DFT results

Compound; Symmetry; System; Functional; ¹¹B isotropic HFCC [MHz]; Dipolar hyperfine coupling T of ¹¹B (A∥ = a_iso + 2T) [MHz]; e²qQ/h for ¹¹B [MHz]; Voronoi atomic spin population ρ [electrons]
c-boron nitride; -; Mg-vacancy pair (Mg_B–V_N), charge -1, spin 1/2, about Cs symmetry, nucleus: B with 4 N at 1.56 Å, 2.46 Å from the atom with the most spin; PBEsol on HSE06 geometries; 13.1; 1.26; -0.10; 0.013
α-quartz silica; P3221; B-S pair (B_Si–S_O), charge +2, spin 1/2, about C1 symmetry, nucleus: B with 3 O at 1.32 to 1.52 Å, part of the defect, 3.53 Å from the atom with the most spin; DD-PBE0 on HSE06 geometries; -0.66; 0.62; 3.23; 0.000